First-principles data

At the HSE06 ΔSCF on r2SCAN+rVV10 geometries level, a Cl atom (in ClOV; bonded to V) of the adsorbed product of the step O-VOCl2* + H → O-VOCl* + HCl (earlier: VOCl3 binds at O-H and loses Cl as HCl) on α-cristobalite SiO2(101) with 4.9 single silanols per nm² (coverage 0.61 per nm²) (remark: its lab check passed, but had no case like this; the product may have lower forms) shows a core-level Cl 2p3/2 binding energy (from the vacuum level of the adsorbate-free surface, calibrated to one measured line) of 204.50 eV.